Calculated properties

| Crystal | Symmetry | System | Theory | Remark | Result |
|---|---|---|---|---|---|
| RhSi | Pnma | dissolved Au, rich limits set by the pure elements or spontaneous vacancies, ignoring other compounds | DFT (r2SCAN) | this method missed its lab check; this route is in doubt | equilibrium activation energy of diffusion by Rh vacancies, from its most stable site (Rh-rich) 5.88 eV; equilibrium activation energy of diffusion by Rh vacancies, from its most stable site (Si-rich) 4.08 eV |
| RhAl (rhodium aluminide) | No. 221 | dissolved Re, chemical-potential range limited by precipitation of the pure elements or by vacancies forming spontaneously, without other compounds as competing phases | PBEsol on r²SCAN geometries | the same calculation in r2SCAN missed its lab check | equilibrium activation energy of diffusion by Rh vacancies, from its most stable site (Rh-rich) 6.44 eV; equilibrium activation energy of diffusion by Al vacancies, from its most stable site (Rh-rich) 3.79 eV; equilibrium activation energy of diffusion by Rh vacancies, from its most stable site (Al-rich) 4.50 eV; equilibrium activation energy of diffusion by Al vacancies, from its most stable site (Al-rich) 9.60 eV |